Crystal	Symmetry	System	Functional	Remark	Result	observed
Pt$_2$Sn$_2$S$_7$Se	Cm, No. 8	freestanding sheet, 2L	optB88-vdW	doubtful	ionization potential (IP) 6.5 eV	-
GeS$_2$	P4$_2$/nmc, No. 137	freestanding sheet, 2L	PBE+D3(BJ)	-	average nearest-neighbor distance 2.253 angstrom; out-of-plane distance between the outermost atoms 8.317 angstrom; mean interlayer distance 5.454 angstrom	-
CrVP$_2$Se$_8$	C2, No. 5	freestanding sheet, 2L	r2SCAN+rVV10	-	max. atomic spin moment m$_s$ 2.877 Bohr magnetons	-
Pb$_7$S$_6$Se	R-3m, No. 166	-	r2SCAN	-	cell parameter a 4.246 angstrom; c lattice constant 72.76 angstrom	-
TiZrSi$_2$	Pmn2$_1$, No. 31	-	PW91	doubtful: it includes the strain energy of another functional's geometry	formation enthalpy -0.8 eV/atom	-
Ga$_2$PAs	Cm, No. 8	neutral Cu in an interstitial position, 36-atom supercell under -0.75% (11-20) biaxial strain ({110} of the parent cubic lattice), pure-element chemical potentials	r2SCAN+rVV10	doubtful: it includes the strain energy of another functional's geometry	ΔE$_f$ 2.3 eV	-
Ti4Fe8SnC3	Pm-3m	-	LDA	-	volume 10 A^3/atom	-
TaMoS4	Pmmn	-	r2SCAN+D3(BJ)	-	cell parameter a 3.256 angstrom; b lattice parameter 12.18 angstrom; c lattice constant 5.645 angstrom	-
galena (PbS)	Fm-3m	(001) surface, 18.0 Å film	r2SCAN	-	ionization potential (IP) 4.6 eV	PbS (Fm-3m): ionisation energy = 5 eV (photoemission threshold)
alpha-cristobalite-like CO2	P41212	neutral Li interstitial, 24-atom cell, O-rich	r2SCAN	-	ΔE$_f$ 1.2 eV	-
Cd$_2$BaCTe	P3m1, No. 156	substitutional Br on the Te site, site fraction 1/6	PBE	doubtful: the moment doesn't fit the electron count, so bands are partly filled on this k-mesh	net μ$_{spin}$ per cell 0.778 Bohr magnetons; max. atomic spin moment m$_s$ 0.044 Bohr magnetons	-
fluorite-type CuAl$_2$	Fm-3m, No. 225	neutral Al vacancy defect, copper-rich, 48 atoms/cell	PET-OMAD-S (machine-learned potential)	-	ΔE$_f$ 1.9 eV	-